First-principles data

Calculations on a Cu-for-Ga substitution (CuGa) in wurtzite GaN [P63mc, hexagonal] (neutral, 2 unpaired electrons, averaged over directions) with r2SCAN + T-matrix and Boltzmann transport (remark: this method missed its lab check; leaves out scattering by the defect's spin or reorientation; rough, as its electronic state depends on the k-points) yield a lattice thermal conductivity at 300 K (1e17 defects/cm³) of 240 W/(m K), a lattice thermal conductivity at 300 K (1e18 defects/cm³) of 237 W/(m K), a lattice thermal conductivity at 300 K (1e19 defects/cm³) of 211 W/(m K) and a lattice thermal conductivity at 300 K (1e20 defects/cm³) of 117 W/(m K).
With B3LYP-D4/C-PCM, we obtain for Si–Si bond rupture on H₂O attack in aqueous medium (silicon represented by the cluster Si(SiH3)(OH)2–SiH3) (no further explicit waters, etchant at 1 mol/L, direct path with no adduct) (remark: this method missed its lab check) a Gibbs energy rise at 25 °C (between the two points that set ωB97M-V's barrier) of 154.2 kJ/mol.
With r2SCAN with a full core hole, we obtain for an O atom (neighbours Ga at 1.82 Å (which has 4 O), Zn at 1.97 Å (4 O), Zn at 2.02 Å (5 O), Zn at 2.03 Å (5 O)) in amorphous In-Ga-Zn-O (In:Ga:Zn = 5:1:6) (defect-free, quenched sample 7, rearranged to a lower form, 1 eV broadening, energy scale calibrated to ZnO's measured peak) (remark: not checked against measurements; a learned potential made the glass) a peak cross-section of the O K-edge absorption (the only peak) of 1.40 Mb.
Calculations on Si2H6* → SiH3SiH2* + H* on F-precovered, Si-terminated tetragonal MoSi2(112) (16.9 F/nm²) (1.24 nm² cell) with r2SCAN+rVV10//rev-vdW-DF2 (remark: the same calculation in rev-vdW-DF2 missed its lab check on clean surfaces' barriers; the surface itself rearranges; the layer has a lower arrangement that the search missed; the layer rearranges into a higher form than its reference, and a lower one may exist; may include a further rebuilding of the surface) yield an activation barrier from the adsorbed reactant of 1.12 eV.
Calculations on the reaction MoCp(CO)2(NO)* → MoCp(CO)(NO)* + CO* on Mo(110) precovered with 6.8 O per nm² (1.75 nm² cell) with harmonic transition-state theory on r2SCAN+rVV10//rev-vdW-DF2 (remark: the same calculation in rev-vdW-DF2 missed its lab check on clean surfaces' barriers; the barrier may be too high, as the path starts above the reactants' lowest state; may be too fast, as any rise to the separated fragments isn't counted) yield a log10 of the reaction probability per collision from the gas (300 °C, if the layer doesn't block it) of 0.0.
With r2SCAN+rVV10, we obtain for a gain peak (mostly the antisymmetric C-H stretch of CH3 bonded to C) in the infrared difference spectrum (after less before, reacting groups only, field normal to the surface, 20 cm-1 line width) of the step O-H* + SiMe3(NEt2) → O-SiMe2(NEt2)* + CH4 on SiO2(101) (α-cristobalite, 4.9 single silanols/nm²) (1.6 nm² cell) (remark: such values missed their lab check in r2SCAN+rVV10; the product may have lower forms) a harmonic wavenumber of 3104 cm-1.
With r2SCAN+rVV10//rev-vdW-DF2, we obtain for the transfer of one hydrogen atom from CoH(PF3)4* to the surface, leaving Co(PF3)4*, on CoSi(100) (Co/Si-terminated, 2.6 preadsorbed PF3/nm²) (1.56 nm² cell) (remark: the same calculation in rev-vdW-DF2 missed its lab check on clean surfaces' barriers; the slab's lower magnetic state isn't used; the clean surface's value is doubtful) an energy of the transition state less that on the clean surface, both relative to the gas of 0.18 eV.
Calculations on the CHCHCHCHCCH adsorbate on W(110) with r2SCAN+rVV10//rev-vdW-DF2 (remark: the same calculation in rev-vdW-DF2 missed its lab check) yield a formation energy (against CH4(g) and H2(g)) of 3.48 eV.
With PBE0-D3(BJ)//ωB97X-D3(BJ), we obtain for gaseous MoCl(NCMe)2⁺ (quintet, rearranged, cation of: bis(acetonitrile)chloromolybdenum) an electronic energy of the triplet relative to the quintet of 0.39 eV.
Calculations on the La-Si pair (LaHf–SiHf) in HfZrO4 [Pc, monoclinic] (polar orthorhombic phase, Hf and Zr in alternate (001) planes, charge 0, spin 1/2, about C1 symmetry, nucleus: O with 1 Si at 1.69 Å, 1 Zr at 2.26 Å and 1 La at 2.61 Å, 2.09 Å from the atom with the most spin) with r2SCAN on HSE06 geometries (remark: a lower, rearranged state exists; in a test radical the isotropic part was over 25% off the all-electron value) yield an isotropic ¹⁷O hyperfine coupling a of -92.7 MHz and an axial ¹⁷O hyperfine coupling b (A∥ = a + 2b) of -51.8 MHz.
With r²SCAN, we obtain for F at the Σ3 (112)[1-10] symmetric tilt grain boundary in fcc Al (substituting on the most compressed Al site, one solute atom per 0.78 nm²) (remark: this method missed its lab check; the solute relaxes over 1 Å off that site) a segregation energy from its most stable form, off the lattice sites beside an empty Al site, in bulk Al (negative if bound) of -0.30 eV.
With r²SCAN, we obtain for the 108 O atoms in amorphous In-Ga-O with In:Ga = 2:1 (defect-free, quenched sample 7) (remark: not checked against measurements; a learned potential made the glass) a standard deviation over atoms of the initial-state O 1s shift of 0.39 eV, a lowest initial-state O 1s binding-energy shift (relative to their mean) of -0.86 eV and a highest initial-state O 1s binding-energy shift (relative to their mean) of 0.89 eV.
With r²SCAN, we obtain for an O atom (bonded to 1 In and 2 Zn; 3.56 Å from the defect) at an O vacancy (charge +2; the missing O was bonded to 1 In and 2 Zn; nearest metals Zn at 2.0 Å, In at 2.1 Å, Zn at 2.4 Å, Zn at 3.4 Å and Zn at 3.4 Å) in amorphous In-Zn oxide (In:Zn = 1:1) (remark: not checked against measurements; a learned potential made the glass; includes a lasting rearrangement of the glass; without the cell's charged background, about 0.2 eV higher per unit of positive charge; with the core hole its sign may differ) an initial-state O 1s binding-energy shift (relative to its element's mean in the defect-free film) of -0.38 eV and an initial-state O 1s binding-energy shift (relative to the same atom without the defect) of 0.02 eV.
With HSE06-D3(BJ)//r2SCAN+rVV10, we obtain for the etch step (*Si)2(*SiH)SiH + HCl(g) → (*Si)(*SiH)SiHCl + *SiH (HCl breaking the Si-Si back bond; doped with P; P in place of a subsurface Si, two bonds from the site) on (2×1)-reconstructed Si(100) surface with each dimer atom capped by a single H (1.18 nm² cell) (remark: not checked against measurements; a state is metallic, and so sensitive to the k-mesh; its electronic state is in doubt) an adsorption energy before reaction (negative if bound) of -0.24 eV and a reaction energy (from the separated reactants to the product, at the best site found) of -0.18 eV.
Calculations on H_i close to the Ge(001)–SiO2 boundary (5.6 Å into the amorphous SiO2 from interface 2, bonded to 1 O at charge +1, bonded to 1 Si at charge -1) with HSE (remark: one site in one model; one charge is only metastable; its depth differs with its charge; this method missed its lab check) yield a transition level above valence band of Ge (+1/0) of 2.09 eV, a transition level below conduction band of Ge (+1/0) of -1.43 eV, a transition level above valence band of amorphous SiO2 (+1/0) of 5.70 eV, a transition level below conduction band of amorphous SiO2 (+1/0) of 1.78 eV, a transition level above valence band of Ge (+1/-1) of 1.04 eV and a transition level below conduction band of Ge (+1/-1) of -0.38 eV.
Calculations on the reaction SiF2(OH)(CH3) + H2O2 → SiF2(OH)(OCH3) + H2O in aqueous solution (undissociated molecules at 1 mol/L in pure water, no explicit solvent) with PBE0-D3(BJ)/SMD//B3LYP-D4 (remark: checked against only a few measurements) yield a Gibbs energy of reaction at 25 °C of -308.8 kJ/mol.